When an ordered monolayer of the thiol C10H5F17S (R-SH → RS* + H*, R = 1H,1H,2H,2H-perfluorodecyl, H* on a surface anion) on adsorbate-free hexagonal-phase La2O3(0001) (coverage 3.74 molecules nm⁻², 2 per surface cell) is calculated with rev-vdW-DF2 (remark: this kind of calculation missed its lab check; such tilts were far too large; includes a rearrangement of the surface), the mean tilt angle θ of the tails relative to the surface normal is 28 degrees. When an ordered monolayer of the phosphonic acid C11H23O3P (R-PO(OH)2 → RPO3H* + H*, R = undec-10-enyl, H* on a surface anion) on bare AlN(10-10) (2.59 molecules per nm², 2 per cell) is calculated with rev-vdW-DF2 (remark: this kind of calculation missed its lab check; such tilts were far too large; protons moved, so the layer isn't quite the equation's product), the mean tilt angle θ of the tails relative to the surface normal is 62.5 degrees. We ran rev-vdW-DF2 on an ordered monolayer of the alcohol C18H38O (R-OH → RO* + H*, R = octadecyl, H* on a surface anion) on wurtzite ZnO, clean (10-10) surface (coverage 3.98 molecules nm⁻², 2 per surface cell) (remark: this kind of calculation missed its lab check; such tilts were far too large; protons moved, so the layer isn't quite the equation's product) and found that its mean tilt angle θ of the tails relative to the surface normal is 47 degrees. We ran rev-vdW-DF2 on an ordered monolayer of the thiol C11H24S (R-SH → RS* + ½ H2, R = undecyl) on adsorbate-free NiAl(110) (coverage 3.46 molecules nm⁻², 2 per surface cell) (remark: this kind of calculation missed its lab check; such tilts were far too large) and found that its mean tilt angle θ of the tails relative to the surface normal is 52 degrees. When an ordered monolayer of the carboxylic acid C12H24O2 (R-COOH → RCOO* + ½ H2, R = undecyl) on (111) face of bare silver (coverage 5.56 molecules nm⁻², 2 per surface cell) is calculated with rev-vdW-DF2 (remark: this kind of calculation missed its lab check; such tilts were far too large), the mean tilt angle θ of the tails relative to the surface normal is 25.5 degrees. We ran rev-vdW-DF2 on an ordered monolayer of the carboxylic acid C12H24O3 (R-COOH → RCOO* + ½ H2, R = 11-hydroxyundecyl) on (110) face of bare tantalum (coverage 5.21 molecules nm⁻², 2 per surface cell) (remark: this kind of calculation missed its lab check; such tilts were far too large; a carboxylate has bent over, and binds through its carbon too) and found that its mean tilt angle θ of the tails relative to the surface normal is 6.5 degrees. When an ordered monolayer of the thiol C11H24S (R-SH → RS* + H*, R = undecyl, H* on a surface anion) on uncovered (110) surface of SnO2 with the rutile structure (coverage 3.11 molecules nm⁻², 2 per surface cell) is calculated with rev-vdW-DF2 (remark: this kind of calculation missed its lab check; sensitive to the slab's thickness; such tilts were far too large), the mean tilt angle θ of the tails relative to the surface normal is 58.5 degrees. When an ordered monolayer of the phosphonic acid C11H26NO3P (R-PO(OH)2 → RPO3H* + ½ H2, R = 11-aminoundecyl) on (111) face of bare gold (coverage 3.92 molecules nm⁻², 2 per surface cell) is calculated with rev-vdW-DF2 (remark: this kind of calculation missed its lab check; such tilts were far too large; without the herringbone reconstruction), the mean tilt angle θ of the tails relative to the surface normal is 48 degrees. We ran rev-vdW-DF2 on an ordered monolayer of the aminosilane C16H34F3NSi (O-H* + R-SiMe2(NMe2) → O-SiMe2R* + HNMe2, R = 12,12,12-trifluorododecyl) on hydroxylated α-Al2O3(0001), with 15.3 bridging OH per nm² (2.04 molecules per nm², 2 per cell) (remark: this kind of calculation missed its lab check; such tilts were far too large) and found that its mean tilt angle θ of the tails relative to the surface normal is 64 degrees. We ran rev-vdW-DF2 on an ordered monolayer of the alkyne C14H26 (R-C≡CH → RCC* + ½ H2, R = dodecyl) on adsorbate-free RuAl(110) (coverage 3.19 molecules nm⁻², 2 per surface cell) (remark: this kind of calculation missed its lab check; r2SCAN+rVV10's magnetism here may be an artefact; such tilts were far too large) and found that its mean tilt angle θ of the tails relative to the surface normal is 56 degrees.